DFT results

At the PBE0-D3(BJ)/SMD//B3LYP-D4 with no outer waters level, the aqueous conversion of [Ru(SO4)(OH)(H2O)4]⁻ (octahedral, singlet, ligand bound by 1 sulfuryl O) to [Ru(SO4)(OH)(H2O)3]⁻ (octahedral, singlet, ligand bound by 2 sulfuryl O) (balanced by liquid water; ligand, in any protonation state: sulfate) (remark: not checked against measurements) shows a ΔG° at 25 °C of 21.4 kJ/mol.

At the r2SCAN level, an O atom (bonded to 2 In and 1 Ga; 3.05 Å from the defect) at an O vacancy holding one H (charge +1; as H on metal; the missing O was bonded to 2 In and 1 Ga; nearest metals In at 1.9 Å, In at 2.1 Å, Ga at 2.7 Å, Ga at 3.1 Å and Ga at 3.4 Å) in non-crystalline In–Ga–Zn oxide with [In]:[Ga]:[Zn] = 3:2:1 (remark: such values missed their lab check; a learned potential made the glass) shows a ¹⁷O quadrupolar coupling constant C_Q of 4.54 MHz and an EFG asymmetry parameter η of 0.58.